Calculated properties

Calculations on monoclinic GeIr₂O₇ (space group P2/m) with r2SCAN+rVV10 yield a density of 9.30 g/cm³, an energy above competing phases of 156 meV/atom, a cohesive energy of 4.93 eV/atom and a states at Fermi level of 0.07 per eV per atom.
Calculations on tetragonal intermetallic HfFe₄Al₈ (space group I4/mmm) with r2SCAN yield a density of 5.67 g/cm³, an energy above competing phases of -38 meV/atom, a cohesive energy of 4.50 eV/atom and a states at Fermi level of 0.40 per eV per atom.
With r2SCAN, we obtain for orthorhombic barium nickel oxide (Ba₁₀Ni₅O₁₇) (space group Immm) a density of 6.30 g/cm³, an energy above competing phases of 15 meV/atom, a cohesive energy of 5.11 eV/atom and a states at Fermi level of 0.22 per eV per atom.
With r2SCAN, we obtain for tetragonal manganese bismuth antimonide (Mn₂BiSb) (space group P4mm) a density of 6.35 g/cm³, an energy above competing phases of 278 meV/atom, a cohesive energy of 2.68 eV/atom and a states at Fermi level of 0.38 per eV per atom.
Calculations on BaMgWO5 (space group P21/c) with r2SCAN yield a density of 6.00 g/cm³ and a cohesive energy of 6.04 eV/atom.
With r2SCAN+rVV10, we obtain for orthorhombic ScSbS₃ (space group Pnma) a density of 3.65 g/cm³, an energy above competing phases of 44 meV/atom and a cohesive energy of 4.47 eV/atom.
Calculations on orthorhombic CsPO₃ (space group Cmce) with r2SCAN yield a density of 3.73 g/cm³, an energy above competing phases of 16 meV/atom and a cohesive energy of 4.95 eV/atom.
With r2SCAN, we obtain for tetragonal tungsten silicide (W₇Si₃) (space group P4/nmm) a density of 15.41 g/cm³ and a states at Fermi level of 0.27 per eV per atom.
With r2SCAN, we obtain for tetragonal intermetallic W₂RhZn (space group P4/nmm) a density of 15.08 g/cm³, an energy above competing phases of 53 meV/atom, a cohesive energy of 5.90 eV/atom and a states at Fermi level of 0.48 per eV per atom.
With r2SCAN+U, we obtain for orthorhombic gadolinium nickel oxide (Gd₂Ni₂O₅) (space group Pbam) a density of 7.93 g/cm³ and an energy above competing phases of 122 meV/atom.
With r2SCAN+rVV10, we obtain for cubic SrVO₃ (space group Pm3̄m) a density of 5.51 g/cm³, an energy above competing phases of -31 meV/atom, a cohesive energy of 6.20 eV/atom and a states at Fermi level of 0.27 per eV per atom.
Calculations on monoclinic silver magnesium zirconium oxide (Ag₂MgZrO₄) (space group P2/m) with r2SCAN yield a density of 5.99 g/cm³, an energy above competing phases of 20 meV/atom and a cohesive energy of 5.24 eV/atom.
With r2SCAN+rVV10, we obtain for trigonal zirconium tin selenide (Zr₂SnSe₅) (space group P3m1) a density of 5.38 g/cm³, an energy above competing phases of 30 meV/atom and a cohesive energy of 4.89 eV/atom.
With r2SCAN, we obtain for trigonal lithium nickel nitride (Li₂NiN) (space group P3̄m1) a density of 3.38 g/cm³, an energy above competing phases of -15 meV/atom, a cohesive energy of 3.56 eV/atom and a states at Fermi level of 0.18 per eV per atom.
With r2SCAN, we obtain for monoclinic GeNb₂O₆ (space group Cc) (no spin) a density of 5.14 g/cm³ and a cohesive energy of 6.29 eV/atom.
Calculations on WSe3 (space group P1) with r2SCAN+rVV10 yield a density of 7.71 g/cm³, an energy above competing phases of 26 meV/atom and a cohesive energy of 4.56 eV/atom.
With r2SCAN, we obtain for tetragonal cesium lithium magnesium hydride (CsLiMgH₄) (space group P4/nmm) a density of 2.67 g/cm³, an energy above competing phases of 114 meV/atom and a cohesive energy of 2.16 eV/atom.
With r2SCAN+rVV10, we obtain for ZnScInSe4 (space group C2/c) a density of 5.01 g/cm³, an energy above competing phases of 12 meV/atom and a cohesive energy of 3.94 eV/atom.
Calculations on monoclinic yttrium zirconium tin oxide (Y₂ZrSnO₆) (space group C2) with r2SCAN yield a density of 5.75 g/cm³, an energy above competing phases of 128 meV/atom and a cohesive energy of 6.68 eV/atom.
Calculations on Ca3LaMnBi5 (space group R-3m) with r2SCAN yield a density of 6.75 g/cm³, an energy above competing phases of 93 meV/atom, a cohesive energy of 3.23 eV/atom and a states at Fermi level of 0.19 per eV per atom.
With r2SCAN+rVV10, we obtain for tetragonal CoSe (space group P4/nmm) a density of 6.19 g/cm³, an energy above competing phases of 104 meV/atom, a cohesive energy of 4.02 eV/atom and a states at Fermi level of 0.74 per eV per atom. In experiments on CoSe (P63/mmc), the cohesive energy is 721 kJ/mol, or 3.74 eV per atom (heats of formation). In experiments on CoSe (hexagonal, P63/mmc), the density is 7.65 g/cm³ (298 K).
Calculations on Ir2AsO5 (space group Immm) with r2SCAN+rVV10 yield a density of 10.89 g/cm³, an energy above competing phases of 314 meV/atom, a cohesive energy of 4.80 eV/atom and a states at Fermi level of 0.22 per eV per atom.
Calculations on rhombohedral Al₂CN (space group R3̄m) with r2SCAN yield a density of 3.23 g/cm³ and a cohesive energy of 5.45 eV/atom.
With r2SCAN, we obtain for monoclinic MgAl₂SiO₆ (space group C2) a density of 3.48 g/cm³, an energy above competing phases of 18 meV/atom and a cohesive energy of 6.23 eV/atom.